compound	system	theory	remark	result
amorphous InGaZnO4	O atom (bonded to 1 In, 2 Ga and 1 Zn; 2.70 Å from the defect) at an O vacancy (charge 0; the missing O was bonded to 1 In, 1 Ga and 1 Zn; nearest metals Zn at 1.6 Å, Ga at 1.9 Å, In at 1.9 Å, Ga at 2.6 Å and Ga at 3.0 Å)	HSE06 on r2SCAN geometries	such values missed their lab check; a learned potential made the glass	¹⁷O quadrupolar coupling constant C_Q -3.94 MHz
amorphous oxide with a metal composition of In:Ga:Zn = 4:2:3	O atom (bonded to 2 In and 2 Zn; 3.48 Å from the defect) at an O vacancy holding one H (charge +1; as H on metal; the missing O was bonded to 3 In; nearest metals In at 2.0 Å, In at 2.5 Å, Zn at 2.8 Å, In at 2.9 Å and In at 3.3 Å)	LAK on r2SCAN geometries	such values missed their lab check; a learned potential made the glass	¹⁷O quadrupolar coupling constant C_Q 1.95 MHz
amorphous oxide with a metal composition of In:Ga:Zn = 2:1:1	O atom (bonded to 2 In and 2 Zn; 3.89 Å from the defect) at an O vacancy holding two H (charge +2; as one H on metal and a hydroxyl; the missing O was bonded to 4 In; nearest metals In at 2.0 Å, In at 2.3 Å, In at 2.4 Å, In at 2.7 Å and In at 3.6 Å)	LAK on r2SCAN geometries	such values missed their lab check; a learned potential made the glass	¹⁷O quadrupolar coupling constant C_Q 1.86 MHz
amorphous In-Ga-Zn oxide (In:Ga:Zn = 1:4:1)	O atom (bonded to 2 Ga and 1 Zn; 2.79 Å from the defect) at interstitial H (charge -1; as H on metal; nearest metals Ga at 1.6 Å, Ga at 2.2 Å, Ga at 3.2 Å, Ga at 3.3 Å and In at 3.4 Å)	LAK on r2SCAN geometries	such values missed their lab check; a learned potential made the glass; usually not the lowest form at this charge; includes a lasting rearrangement of the glass	¹⁷O quadrupolar coupling constant C_Q 5.38 MHz
am-Ga2O3	O atom (bonded to 4 Ga; 3.65 Å from the defect) at an O vacancy (charge +2; the missing O was bonded to 3 Ga; nearest metals Ga at 2.1 Å, Ga at 2.4 Å, Ga at 3.0 Å, Ga at 3.2 Å and Ga at 3.5 Å)	DFT-r2SCAN	such values missed their lab check; a learned potential made the glass; the structure isn't a minimum in HSE06; includes a lasting rearrangement of the glass	¹⁷O quadrupolar coupling constant C_Q 2.04 MHz; asymmetry parameter of the nuclear quadrupole interaction 0.36
amorphous oxide with a metal composition of In:Ga:Zn = 1:2:1	O atom (bonded to 1 In and 2 Ga; 2.78 Å from the defect) at interstitial H (charge +1; as a hydroxyl; nearest metals Zn at 2.3 Å, Ga at 2.5 Å, In at 2.7 Å, Zn at 2.8 Å and Ga at 3.0 Å)	DFT-r2SCAN	such values missed their lab check; a learned potential made the glass; includes a lasting rearrangement of the glass	¹⁷O quadrupolar coupling constant C_Q 4.68 MHz; asymmetry parameter of the nuclear quadrupole interaction 0.33
amorphous In-Ga-Zn oxide (In:Ga:Zn = 5:1:6)	O atom (bonded to 3 In and 1 Zn at 2.08 to 2.27 Å), defect-free, quenched sample 3	r2SCAN with semicore states	such values missed their lab check; a learned potential made the glass	¹⁷O quadrupolar coupling constant C_Q 2.00 MHz
amorphous oxide with a metal composition of In:Ga:Zn = 3:1:2	O atom (bonded to 2 In and 2 Zn; 3.62 Å from the defect) at an O vacancy holding one H (charge +1; as H on metal; the missing O was bonded to 2 In, 1 Ga and 1 Zn; nearest metals In at 2.0 Å, In at 2.2 Å, Ga at 2.3 Å, Zn at 2.9 Å and Ga at 3.3 Å)	LAK on r2SCAN geometries	such values missed their lab check; a learned potential made the glass	¹⁷O quadrupolar coupling constant C_Q 2.40 MHz
amorphous In-Ga-O with In:Ga = 2:1	O atom (bonded to 2 In and 2 Ga; 2.58 Å from the defect) at an O vacancy holding two H (charge +2; as one H on metal and a hydroxyl; the missing O was bonded to 3 In and 1 Ga; nearest metals In at 2.1 Å, Ga at 2.1 Å, In at 2.4 Å, In at 2.6 Å and In at 3.3 Å)	DFT-r2SCAN	such values missed their lab check; a learned potential made the glass	¹⁷O quadrupolar coupling constant C_Q -3.23 MHz; asymmetry parameter of the nuclear quadrupole interaction 0.18
amorphous Ga-Zn-O with Ga:Zn = 1:5	O atom (bonded to 4 Zn; 3.89 Å from the defect) at interstitial H (charge -1; as H on metal; nearest metals Ga at 1.6 Å, Zn at 2.0 Å, Zn at 2.8 Å, Zn at 2.9 Å and Zn at 3.1 Å)	LAK on r2SCAN geometries	such values missed their lab check; a learned potential made the glass; usually not the lowest form at this charge; includes a lasting rearrangement of the glass	¹⁷O quadrupolar coupling constant C_Q -2.33 MHz